Simulation summary

Sc9Al3N2 (P-3m1), Cd substituting for Al (site 2 of 2), 1 in 6
functional: hybrid DFT (HSE06)
density of states within about 0.4 eV of the Fermi energy: 0.628 states/eV per atom

Ru2Al3 (Fmmm, #69)
functional: DFT (r2SCAN)
density of states within about 0.4 eV of the Fermi energy: 0.301 states/eV per atom

Ca2MgPt4Si3 (P-4m2, #115), substitutional In on the Si site (In_Si) (4-fold site), 1 in 12
functional: DFT-PBEsol
density of states within about 0.4 eV of the Fermi energy: 0.489 states/eV per atom

La8Ge5Sb (I-4, #82), neutral Ge vacancy defect (Vac_Ge) (site 2 of 2), 28-atom cell
functional: optB86b-vdW
density of states within about 0.4 eV of the Fermi energy: 0.849 states/eV per atom

Ba3SbO6 (R-3, #148)
functional: hybrid DFT (HSE06)
density of states within about 0.4 eV of the Fermi energy: 0.557 states/eV per atom

Mo4GaGeC2 (P-6m2, #187)
functional: hybrid DFT (HSE06)
density of states within about 0.4 eV of the Fermi energy: 0.430 states/eV per atom

ScV3B8 (P6/mmm)
functional: DFT (r2SCAN)
density of states within about 0.4 eV of the Fermi energy: 0.295 states/eV per atom

ZrSnS2Te2 (P3m1, #156), substitutional Sb on the Sn site (Sb_Sn) (next to 6 Te), 1 in 8
functional: r²SCAN+rVV10
density of states within about 0.4 eV of the Fermi energy: 0.334 states/eV per atom

SrPt4ZnSb (P-1), neutral Pt vacancy (site 3 of 4), 42-atom cell
functional: r²SCAN+SOC
density of states within about 0.4 eV of the Fermi energy: 0.356 states/eV per atom

YRh3Sn2 (P6mm, #183)
functional: DFT (r2SCAN)
density of states within about 0.4 eV of the Fermi energy: 0.313 states/eV per atom

La2InBi5 (Cmmm, #65), substitutional Ge on the In site (Ge_In), 1 in 4
functional: DFT (r2SCAN)
density of states within about 0.4 eV of the Fermi energy: 0.552 states/eV per atom

Zr4Sn2CN (P-3m1, #164), neutral Sn-on-Zr antisite (Sn_Zr) (next to 3 C), 32-atom cell
functional: DFT-PBEsol
density of states within about 0.4 eV of the Fermi energy: 0.416 states/eV per atom

Sr2Pd4SnSb3 (P-4m2, #115)
functional: rMS-RPBEl
density of states within about 0.4 eV of the Fermi energy: 0.473 states/eV per atom

Hf3TaSe8 (P-3m1, #164), neutral O in an interstitial position (O_i), 36-atom cell
functional: rVV10
density of states within about 0.4 eV of the Fermi energy: 0.248 states/eV per atom

Ag2HfP2 (C2/m, #12)
functional: vdW-DF3-opt2
remark: doubtful: the average over energy may be far from the value at the Fermi level itself, and can even change the other way
density of states within about 0.4 eV of the Fermi energy: 0.164 states/eV per atom

CoWP2 (P63/mmc)
functional: DFT (r2SCAN)
density of states within about 0.4 eV of the Fermi energy: 0.388 states/eV per atom

Ag4Sn3Se8 (R-3m, #166), neutral Sn vacancy defect (Vac_Sn), 30-atom cell
functional: BEEF-vdW
density of states within about 0.4 eV of the Fermi energy: 0.380 states/eV per atom

Ga5AlN5As (Cm, #8), substitutional P on the N site (P_N) (site 3 of 5), 1 in 15
functional: DFT (r2SCAN)
density of states within about 0.4 eV of the Fermi energy: 0.036 states/eV per atom

cubic Laves phase GdIr2
functional: hybrid DFT (HSE06)
density of states within about 0.4 eV of the Fermi energy: 0.546 states/eV per atom
spin polarization near the Fermi level: 13.62 %
maximum local spin moment: 7.167 Bohr magnetons

AgCu3Zn4 (P4/mmm, #123), substitutional Cd on the Cu site (Cd_Cu) (site 3 of 3), 1 in 12
functional: HISS
density of states within about 0.4 eV of the Fermi energy: 0.201 states/eV per atom

UCu4Al8 (I4/mmm, #139), neutral U-on-Cu antisite (U_Cu), 26-atom cell
functional: DFT (r2SCAN)
density of states within about 0.4 eV of the Fermi energy: 0.544 states/eV per atom
spin polarization near the Fermi level: 17.86 %
cell spin magnetic moment: 6.578 Bohr magnetons
maximum local spin moment: 2.417 Bohr magnetons

HfZrCTe (P63mc, #186), neutral Te-on-Hf antisite (Te_Hf), 32-atom cell
functional: hybrid DFT (HSE06)
density of states within about 0.4 eV of the Fermi energy: 0.227 states/eV per atom

NbRh3 (Pm-3m)
functional: PBEsol+SOC
density of states within about 0.4 eV of the Fermi energy: 0.633 states/eV per atom

D03 Fe3Ge, substitutional Pt on the Fe site (Pt_Fe) (next to 8 Fe), 16.7% Pt
functional: DFT-PBEsol
density of states within about 0.4 eV of the Fermi energy: 0.805 states/eV per atom
spin polarization near the Fermi level: -27.80 %
cell spin magnetic moment: 11.05 Bohr magnetons
maximum local spin moment: 2.346 Bohr magnetons

WAs2 (tungsten diarsenide) (C2/m, #12), substitutional Ga on the W site (Ga_W), 1 in 12
functional: DFT (r2SCAN)
density of states within about 0.4 eV of the Fermi energy: 0.392 states/eV per atom

RuCo2Ni (P4/mmm, #123), substitutional Au on the Ru site (Au_Ru), 25% Au
functional: DFT (LDA)
density of states within about 0.4 eV of the Fermi energy: 1.648 states/eV per atom
spin polarization near the Fermi level: -12.50 %
cell spin magnetic moment: 13.22 Bohr magnetons
maximum local spin moment: 1.276 Bohr magnetons

RuCo2NiAl4 (P4/mmm), neutral N interstitial, 32-atom cell
functional: DFT (r2SCAN)
density of states within about 0.4 eV of the Fermi energy: 0.396 states/eV per atom

luzonite (Cu3AsS4), substitutional C on the S site (C_S), 1 in 16
functional: DFT (r2SCAN)
density of states within about 0.4 eV of the Fermi energy: 0.311 states/eV per atom

Sc4Ge2O (I4/mmm, #139), substitutional Sn on the Ge site (Sn_Ge), 1 in 10
functional: DFT (r2SCAN)
density of states within about 0.4 eV of the Fermi energy: 0.749 states/eV per atom

InBi (indium monobismuthide) (P4/nmm, #129), substitutional Sc on the In site (Sc_In), 1 in 16
functional: hybrid DFT (HSE06)
density of states within about 0.4 eV of the Fermi energy: 0.293 states/eV per atom

BaMgPb (P4/nmm, #129)
functional: DFT (LDA)
density of states within about 0.4 eV of the Fermi energy: 0.302 states/eV per atom

HfMoN (P4/nmm, #129)
functional: PBEsol+U
density of states within about 0.4 eV of the Fermi energy: 0.392 states/eV per atom